Computed values

crystal  case  method  remark  ¹⁷O quadrupolar coupling constant C_Q [MHz]
amorphous InGaZnO4 of low density (4.75 g/cm³)  O atom (bonded to 2 In, 1 Ga and 1 Zn; 2.80 Å from the defect) at an O vacancy (charge +2; the missing O was bonded to 1 In and 3 Zn; nearest metals In at 2.0 Å, Zn at 2.0 Å, Zn at 2.3 Å, Zn at 3.1 Å and Zn at 3.2 Å)  HSE06 on r2SCAN geometries  such values missed their lab check; a learned potential made the glass  3.04